Calculated properties

At the PBE0-D3(BJ) level, the gas-phase reaction Sn(OH)4 → Sn(OH)3 + OH (remark: not checked against measurements) shows a bond-breaking enthalpy at 298 K of 354.4 kJ mol⁻¹ and a reaction entropy at a temperature of 298 K and a pressure of 1 bar of 165 J/(mol K). At the DFT-PBEsol level, polar Pca2₁ Hf₀.₅Zr₀.₅O₂ containing Sc on 18.8% of cation sites together with compensating O-site vacancies on 4.69% of O sites (zero stress, single Hf₁₃Zr₁₃Sc₆O₆₁ SQS, single domain, axis 1 ∥ long axis, axis 3 ∥ P (fluorite reference)) (remark: not checked against measurements; the polar phase is strongly distorted; a more distorted form of the stress-free polar phase is lower; functionals disagree widely) shows a 33 component of the piezoelectric stress tensor e of 0.02 C/m2. According to DFT-r2SCAN, a W-on-Hf substitution in monoclinic HfZrO₄ (Pc, #7) (total spin moment of 2 μB in the -2 charge state and 1 μB in the -3 charge state) (remark: one charge is never the lowest (negative U); such barriers missed their lab check, and real ones can be far lower) has a classical thermal barrier for electron capture from the 1D configuration-coordinate model, starting charge state -2 of 0.22 eV. At the DFT-r2SCAN level, an O atom (bonded to 2 Ga and 1 Zn; 3.15 Å from the defect) at an O vacancy holding two H (charge +2; as one H on metal and a hydroxyl; the missing O was bonded to 3 Ga; nearest metals Ga at 1.8 Å, Ga at 2.4 Å, Ga at 2.8 Å, Ga at 2.9 Å and Ga at 3.1 Å) in amorphous InGaZnO_x (In/Ga/Zn molar ratio 1/4/1) (remark: such values missed their lab check; a learned potential made the glass; the sign means little, as η is near 1) shows a ¹⁷O NMR quadrupolar coupling parameter C_Q of 4.97 MHz and a quadrupole asymmetry parameter η of 0.95. According to ωB97M-V/SMD//B3LYP-D4, Ge–Si oxidation by HO₂⁻(aq) in SiGe modeled as the GeHF₂-SiH₃ cluster (3 additional explicit water molecules, 1 M etchant, stepwise oxidation) (remark: this method missed its lab check; the change with temperature is unreliable; ωB97M-V's barriers for Ge and SiGe are far above those from measured etch rates) has a Δ‡G at 80 °C (greatest increase from the reactants or any preceding local minimum, counting those off the path) of 60.5 kJ mol⁻¹ and a common logarithm of the transition-state theory (TST) rate per bond per second in 1 molar etchant at 80 °C of 3.9. At the r²SCAN+rVV10 level, the reaction O-H* + HfCp(OMe)3 → O-Hf(C5H5)(OMe)2* + MeOH (HfCp(OMe)3 = (cyclopentadienyl)trimethoxohafnium) at a full inhibitor layer of bis(dimethylamino)dimethylsilane (bound by SiMe2(NMe2)2 + H* → SiC4H12N* + C2H7N; 1.7 per nm²), less one molecule per cell, on amorphous HfO₂ with 6.7×10¹⁴ OH/cm² (1.19 nm² supercell) (remark: not checked against measurements; one patch of a glass that a learned potential made) shows a transition-state level, with the zero of energy at the separated reactants of -1.58 eV, an activation energy Ea referenced to the adsorbed state of 0.46 eV, a shift of the transition-state energy by the inhibitor, inhibited less uninhibited surface, each at its best site of 0.42 eV, a reaction energy before product desorption, relative to the separated reactants of -1.60 eV and an overall reaction energy, separated reactants to separated products of -1.50 eV. According to r²SCAN with a full core hole, an O atom (neighbours Ga at 1.80 Å (which has 4 O), Ga at 1.81 Å (4 O), In at 2.60 Å (6 O)) in amorphous InGaZnO_x (In/Ga/Zn molar ratio 2/1/1) (defect-free quenched configuration #2, spectral broadening 1 eV, measured ZnO peak used as the energy calibration standard) (remark: such values missed their lab check; a learned potential made the glass) has an O K-edge onset energy (σ = 0.25 Mb) of 532.03 eV, a normalized first moment of the O K-edge XAS spectrum over 528–548 eV of 538.80 eV, an energy position of peak 1 of 3 in the O K-edge X-ray absorption near-edge structure of 535.4 eV, a photon energy of O K-edge absorption peak 2 of 3 of 538.0 eV and an O K-edge photoabsorption peak location (no. 3 of 3) of 545.2 eV. At the ωB97M-V//ωB97X-D3(BJ) level, Cl atom loss from gas-phase SF₅Cl⁻ to give SF₅⁻ (remark: not checked against measurements) shows a reaction energy for dissociation at 0 K of 1.04 eV. At the LAK + Landauer transport level, fluorine interstitial at the Σ75 asymmetric grain boundary (3 4̄ 0)/(2 1̄1 10) in face-centered cubic copper, misorientation angle 52.2° (site 45 of 62, sorted from most to least stable with an ML potential, 1.04 solute atoms nm⁻²) (remark: the same calculation in r2SCAN missed its lab check on pure metals' clean boundaries; the solute changed the boundary's structure) shows a ΔγGB (specific resistance change from the clean GB) of 0.121 fΩ m², a specific resistance (resistance × area) of 0.323 fΩ m², an average electron reflection coefficient of 27.3 % and a specific Landauer conductance (per unit area) of 0.8474 ×10¹⁵ S/m². At the r²SCAN+rVV10 level, wurtzite Al0.83Sc0.17N with Ga on 50% of the cation sites (stress-free, one quasi-random Ga24Al16Sc8N48 cell, single domain) (remark: not checked against measurements) shows a 33 component of the piezoelectric stress tensor e of 1.42 C/m2, a 31 component of the piezoelectric stress tensor e of -0.57 C/m2, a 15 component of the piezoelectric stress tensor e of -0.31 C/m2 and an e31,f piezoelectric coefficient of a substrate-clamped film of -1.12 C/m2. At the r²SCAN+rVV10 on r²SCAN geometries level, interstitially incorporated Ga in amorphous SiO₂ (q = +1 e, Fermi level in mid-gap, arithmetic mean over the global-minimum sites of the cells) (remark: not checked against measurements; a learned potential made the glass) shows a solution energy referenced to bulk Ga of 0.89 eV and a solution energy referenced to the isolated Ga atom of -2.15 eV. According to r²SCAN+rVV10, oxygen-deficient tetragonal ZrO₂ (P42/nmc), 6.25% of O sites vacant with no charge compensation (Zr₃₂O₆₀ supercell, zero stress) has a mass density of 6.052 g cm⁻³ and an effective polar phonon frequency of 226 cm⁻¹. According to DFT-PBEsol, TiO₂ in the rutile structure with Ti partially replaced by Zn and Ta (2 and 4, respectively, in 12 formula units) (lowest arrangement found, stress-free, space group Cmm2) (remark: not checked against measurements) has a lowest zone-centre optical mode frequency (36-atom cell, LO–TO splitting neglected) of 46 cm⁻¹ and a highest long-wavelength optical phonon frequency (36-atom cell, no longitudinal-transverse splitting) of 866 cm⁻¹. According to scalar-relativistic CCSD(T), an isolated pair of neutral Mn and Pd atoms (lowest electronic state found, head-on collision, by centre-of-mass energy) (remark: not checked against measurements; less sure, as one determinant describes the pair poorly) has a minimum interatomic separation R_min in a collision at 3 eV of 1.713 angstrom and a minimum interatomic separation R_min in a collision at 10 eV of 1.525 angstrom. At the HSE06-D3(BJ)//r²SCAN+rVV10 level, the reaction O-H* + MoO2Cl2 → O-MoO2Cl* + HCl at a full inhibitor layer of 3-hexyne (bound by hexyne + H* → C6H11*; 2.7 per nm²), less one molecule per cell, on native oxide of molybdenum, modeled as amorphous MoO₃ with 4.1 OH per nm² (1.46 nm² supercell) (remark: not checked against measurements; from a constrained structure, not a true saddle; one patch of a glass that a learned potential made; the products lie above the transition state) shows a transition-state level, with the zero of energy at the separated reactants of 0.21 eV and a shift of the transition-state energy by the inhibitor, inhibited less uninhibited surface, each at its best site of -0.05 eV. According to ωB97M-V//ωB97X-D3(BJ), the gas-phase electron-impact dissociative ionization Co(NO) + e⁻ → NO⁺ + Co + 2e⁻ (remark: not checked against measurements; the double hybrid and the other functionals disagree; a ground state's spin is unsure; spin-contaminated; lacks the spin-orbit correction) has a 0 K thermochemical limit for the reaction of 10.60 eV.